First-principles data

* the gas-phase dissociative electron attachment e⁻ + Si(nPr)Cl → SiCl + nPr⁻: CCSD(T)//ωB97X-D3(BJ) (remark: not checked against measurements) thermochemical threshold energy at 0 K 3.00 eV
* freestanding (110)-oriented ZrO₂ thin film 8 cation layers thick, cut from the ferroelectric orthorhombic Pca2_1 phase, polarization along c, HCl adsorbed on both sides, 3 per side per 37 Å² surface cell: r2SCAN+rVV10 (remark: not checked against measurements) mean bond length in cation layer 1 (counted from the surface, mean of both faces) 2.229 Å, mean bond length in cation layer 2 (counted from the surface, mean of both faces) 2.150 Å, mean bond length in cation layer 3 (counted from the surface, mean of both faces) 2.144 Å, mean bond length in cation layer 4 (counted from the surface, mean of both faces) 2.142 Å
* non-crystalline In–Ga–Zn oxide with [In]:[Ga]:[Zn] = 1:2:1, In atom (neighbours O at 2.03, 2.06, 2.08 and 2.12 Å; nearest metal Zn at 3.11 Å; 2.55 Å from the defect) at an O vacancy (charge +1; the missing O was bonded to 1 In, 1 Ga and 1 Zn; nearest metals Ga at 1.9 Å, Zn at 2.3 Å, In at 2.5 Å, Ga at 3.2 Å and Zn at 3.2 Å): LAK on r2SCAN geometries (remark: a learned potential made the glass; this form is never the stable one in HSE06) net s spin on the atom (in its PAW sphere) 0.007 electrons, net p spin on the atom (in its PAW sphere) 0.001 electrons, net d spin on the atom (in its PAW sphere) 0.002 electrons
* SbH₃-adsorbed α-cristobalite SiO₂ (101) surface, 4.9 single silanol groups/nm², molecularly adsorbed at 0.61 per nm²: r2SCAN+rVV10 deformation energy of the surface 0.00 eV, deformation energy of the adsorbate 0.00 eV, interaction energy of the deformed adsorbate and surface -0.26 eV, nonlocal dispersion term of the adsorption energy -0.16 eV, zero-point energy change on adsorption 0.03 eV, highest harmonic wavenumber of the adsorbate 1955 cm-1
* bare NiAl(110), MoCl5 adsorbed, 0.92 nm² cell, gas at 10 Pa: transition-state theory on rev-vdW-DF2//r2SCAN+rVV10 (remark: not checked against measurements) log10 of the equilibrium fractional coverage by the intact molecule, ignoring reactions (250 °C) 0.0
* wurtzite AlN in P6₃mc, No. 186, Au substitutional on Al (Au_{Al}), ground-state structure at each charge state q: DD-r2SCAN (remark: not checked against measurements) relaxation volume (charge -2, Fermi level at the valence band top) 11.7 Å³, relaxation volume (charge -2, Fermi level at the conduction band bottom) -2.3 Å³, slope of the formation energy with tensile biaxial strain in the (001) plane (charge -2, Fermi level at the valence band top) -425 meV/%, slope of the formation energy with tensile strain under uniaxial stress along [100] (charge -2, Fermi level at the valence band top) -151 meV/%
* clean W(110) surface, surface W atom (bonded to 10 W, and to Mo of the adsorbate; 0.1 Å below the adsorbate-free surface's top heavy atom) beside intact adsorbed MoO2Cl2, surface coverage 0.88 nm⁻²: RPBE ΔSCF on r2SCAN+rVV10 geometries (remark: its lab check passed, but had no case like this; partly dissociated, with a bond stretched by over 18%; at best metastable, as a reacted form is lower) core-level W 4f7/2 binding energy (from the Fermi level, calibrated to one measured line) 30.79 eV, core-level W 4f7/2 binding-energy shift (relative to the substrate's own line) -0.61 eV
* Ru in P6₃/mmc, No. 194, O interstitial defect (Oᵢ), in equilibrium with H₂O and H₂ at 1 bar each, compound phases excluded: PBEsol on rescaled r2SCAN geometries (remark: the same calculation in r2SCAN missed its lab check on heats of solution) log10 of the solubility in O atoms per host atom (100 °C) -52.6, log10 of the solubility in O atoms per host atom (400 °C) -30.2, log10 of the solubility in O atoms per host atom (800 °C) -19.6
* single Ta atom adsorbed on the pristine β-Mo₂N(001) surface, prior to any reaction with the substrate: r2SCAN+rVV10 (remark: this method missed its lab check; the slab's magnetism may be an artefact) binding energy against the free atom (positive if bound) 6.28 eV
* C54-TiSi₂, N interstitial defect (Nᵢ), minimum-energy geometry along the jump path: r²SCAN (remark: a rival form or path lies close; not checked against measurements) lowest principal value of the elastic dipole (positive if it expands the crystal) 0.8 eV, middle principal value of the elastic dipole (positive if it expands the crystal) 7.6 eV, highest principal value of the elastic dipole (positive if it expands the crystal) 19.0 eV
* second transition structure in the reaction where the HF₂⁻ anion cleaves the Si–N bond of Si(NH₂)₃–NH₂ (a molecular model of silicon nitride) in water, 3 further explicit waters, etchant at 1 mol/L, associative path; at this point: Si-N breaks: B3LYP-D4/C-PCM Si-N distance (bond to the leaving group) 2.522 Å, magnitude of the imaginary frequency 129 cm-1
* glassy In₂O₃, O atom (bonded to 4 In; 3.28 Å from the defect) at an O vacancy holding one H (charge +1; as H on metal; the missing O was bonded to 4 In; nearest metals In at 1.8 Å, In at 2.6 Å, In at 2.6 Å, In at 3.6 Å and In at 3.6 Å): r²SCAN (remark: not checked against measurements; a learned potential made the glass; includes a lasting rearrangement of the glass; without the cell's charged background, about 0.2 eV higher per unit of positive charge; with the core hole its sign may differ) initial-state O 1s binding-energy shift (relative to its element's mean in the defect-free film) 0.04 eV, initial-state O 1s binding-energy shift (relative to the same atom without the defect) 0.18 eV
* non-defective Al–O bond near the a-Al₂O₃/In₂O₃(001) (bixbyite) interface, 2.8 Å into the amorphous Al2O3 from interface 1, total charge 0, reaction: Al-O + H2 → Al-H + H-O: RPBE + transition-state theory with a kT/h prefactor (remark: one path at one site in one model; the bonds that change differ from those named; not checked against measurements) log10 of the zero-point-corrected forward rate per second (at 125 °C) 3.7, log10 of the zero-point-corrected forward rate per second (at 400 °C) 7.7, log10 of the zero-point-corrected reverse rate per second (at 125 °C) 8.5, log10 of the zero-point-corrected reverse rate per second (at 400 °C) 10.5
* Ni₂Al₃ in P3̄m1, No. 164, (101̄0) surface plane, outer planes as cut: AlNi/Al/AlNi/AlNi at depths of 0.0/1.2/2.3/3.5 Å, axes: 4.0 × 4.0 × 4.9 Å: optB88-vdW//rev-vdW-DF2 (remark: not checked against measurements) surface energy 2.19 J/m²
* NH₃ adsorbed on the Rh(211) surface: rev-vdW-DF2 zero-point energy change on adsorption 0.1 eV, net Bader charge on the adsorbate 0.18 e, work function change on adsorption (one adsorbate per 1.07 nm²) -0.87 eV, highest harmonic wavenumber of the adsorbate 3454 cm-1
* MoSi₂ in I4/mmm, No. 139, C11b, (110) biaxial tension, in-plane ε1 = ε2, out-of-plane σ3 = 0: r²SCAN (remark: past the first instability in r2SCAN) mean in-plane true stress (at 10% biaxial strain) 31.8 GPa, mean in-plane true stress (at 12% biaxial strain) 33.7 GPa, mean in-plane true stress (at 14% biaxial strain) 34.6 GPa, mean in-plane true stress (at 16% biaxial strain) 34.3 GPa, mean in-plane true stress (at 18% biaxial strain) 32.6 GPa
* InAl₇N₈ in Cm, No. 8, Co substitutional on In (Co_{In}), alloy with an ordered atomic arrangement: DD-RSH-CAM (remark: a charge may not be stable; this method missed its lab check) highest stable charge 3 e
* amorphous-state AlOF, reaction Al* + 3 F* + C2H6(g) → Al vacancy + AlF2(C2H5)(g) + HF(g) at a top Al atom (originally bonded to 4 F and 2 O), rebuilt surface, 1.39 nm² simulation cell: ωB97M-V//r2SCAN+rVV10 (remark: r2SCAN+rVV10 missed its lab check on which materials etch; one site of one small amorphous model) overall reaction energy per atom removed 7.19 eV
* wurtzite AlN with Zn on 4.17% of the cation sites and Ti on 4.17% of the cation sites, stress-free, one quasi-random Al44Zn2Ti2N48 cell, uniform polarization reversal through the layered hexagonal structure: r²SCAN (remark: not checked against measurements) switching barrier 214.4 meV per formula unit, energy of the reversed state relative to the start, with the dopants left in place 2.0 meV per formula unit, spontaneous polarization (half the charge switched along c) 133.1 μC/cm²
* Ge-H bond cleavage in GeH(SiH₃)₂-H (SiGe cluster model) by aqueous OH⁻, 3 extra explicit H2O, [etchant] = 1 M, direct route, no adduct: PBE0-D3(BJ)/SMD//B3LYP-D4 (remark: this method missed its lab check) Gibbs energy of the reactant complex relative to the separated reactants (25 °C) 33.8 kJ/mol, Gibbs energy of the transition state relative to the separated reactants (Ge-O forms, Ge-H breaks and H transfer, 25 °C) 119.6 kJ/mol, Gibbs energy of the product complex relative to the separated reactants (25 °C) 28.2 kJ/mol
* AlAs in F4̄3m, No. 216, interstitial lithium at a (110) antiphase domain boundary, with an in-plane translation away from the ideal structure, q = +1: r²SCAN distance from Li to its nearest atom (on the lowest site in the fault) 2.501 Å, distance from Li to its nearest atom (far from the fault) 2.48 Å
* zinc-blende BN, Ta interstitial defect (Taᵢ): r2SCAN with HSE06 band edges (remark: a lower state may be missing; the guest may have taken a host atom's site) highest stable charge 5 e
* polar orthorhombic (Pca21) Hf0.5Zr0.5O2 with Sr on 9.38% of the cation sites and compensating vacancies on 4.69% of the O sites, stress-free, one quasi-random Zr15Hf14Sr3O61 cell, single domain, axis 1 the long one and 3 along the polarization as counted from fluorite: r2SCAN+rVV10 (remark: not checked against measurements) elastic constant C44 73 GPa, elastic constant C55 59 GPa, elastic constant C66 88 GPa
* formation of H₂O and GeHF(GeH₃)(OGeH₃) from H₂O₂ and GeHF(GeH₃)₂ in aqueous solution, non-ionized species at 1 mol·L⁻¹ in pure water, solvent not modeled explicitly: LC-ωPBE-D3(BJ)/SMD//B3LYP-D4 (remark: checked against only a few measurements) Gibbs energy of reaction at 25 °C -366.1 kJ/mol
* nitrided GeO2 on Ge(001), N atom (bonded to 1 H at 1.01 Å and 2 Ge at 1.79 to 1.80 Å; 2.4 Å into the amorphous GeO2 from the interface) in a stack: r2SCAN ΔSCF on HSE06 geometries (remark: atoms' shifts narrowly missed their lab check; one small model of the interface) core-level N 1s binding energy (from the valence band maximum of Ge, calibrated to one measured line) 398.01 eV
* monoclinic HfO₂ in P2₁/c, No. 14, La substitutional on Hf (La_{Hf}), charge 0, spin 1/2, about C1 symmetry, nucleus: Hf with 7 O at 2.03 to 2.22 Å, 3.12 Å from the atom with the most spin: DD-PBE0 on HSE06 geometries (remark: the isotropic part lacks core polarization) isotropic ¹⁷⁷Hf hyperfine coupling a -7.14 MHz, axial ¹⁷⁷Hf hyperfine coupling b (A∥ = a + 2b) -0.30 MHz
* initially bare InP(110), after adsorbing 2.0 HBr per nm², removal of one surface atom as InBr3(g), 1.47 nm² cell: rev-vdW-DF2//r2SCAN+rVV10 (remark: not checked against measurements; an upper bound) removal energy (at the easiest site found, with any ligands taken from the surface) 3.40 eV
* polar orthorhombic (Pca21) HfO₂ with Al on 6.25% of the cation sites and compensating vacancies on 1.56% of the O sites, (001) film, equibiaxial strain -1%, one SQS realization (Hf₃₀Al₂O₆₃), lowest unconstrained path found for polarization switching in 32 f.u.: LDA (remark: not checked against measurements; the path passes a structure below both polar states) switching barrier 38.3 meV per formula unit
* Si•(Si₂O) dangling bond near the SiO₂/Si₀.₇₅Ge₀.₂₅(001) interface with the Si₀.₇₅Ge₀.₂₅ held to the Si in-plane lattice, 0.7 Å into the Si0.75Ge0.25 from interface 2, total charge -1, reaction: Si-H + H in a bond of the channel → bare Si + H2: r²SCAN (remark: one path at one site in one model; the bonds that change differ from those named; the products have a lower arrangement; only H's modes are counted; the same calculation in HSE06 missed its lab check) zero-point correction to the forward barrier (with hydrogen) -0.119 eV, zero-point correction to the forward barrier (with deuterium) -0.084 eV, zero-point correction to the reverse barrier (with hydrogen) -0.101 eV, zero-point correction to the reverse barrier (with deuterium) -0.071 eV, zero-point correction to the reaction energy (with hydrogen) -0.018 eV, zero-point correction to the reaction energy (with deuterium) -0.013 eV
* fourth transition state in the aqueous cleavage of the Si-N bond of Si(NH2)3-NHSiH3 (a cluster model of silicon nitride) by water (helped by acetic acid), 3 further explicit waters, etchant at 1 mol/L, associative path; at this point: Si-N breaks: ωB97M-V/SMD//B3LYP-D4 Si-N Wiberg bond order (bond to the leaving group) 0.09, intrinsic atomic orbital charge on the central Si 1.80 e, intrinsic atomic orbital charge on the leaving N -1.01 e
* otherwise clean Si(001)-(2×1) surface, reaction GaCl2* → GaCl* + Cl* (decomposition of an adsorbed fragment; the group's Cl moves to a surface Si atom that is three or more bonds from its site, and its Ga atom bonds to a surface Si atom that is two bonds from its site) at the two atoms of one dimer (Si-GaCl2 and Si-Cl), in-plane supercell area 2.36 nm²: rev-vdW-DF2//r2SCAN+rVV10 (remark: not checked against measurements; a state with two lone dangling bonds may have a lower, spin-polarized form; the reference surface isn't in its lowest form) reaction energy -0.54 eV
* the gas-phase dissociative ionization e⁻ + TaO2Br → TaOBr⁺ + O + 2 e⁻: CCSD(T)//ωB97X-D3(BJ) (remark: not checked against measurements) thermochemical threshold energy at 0 K 14.82 eV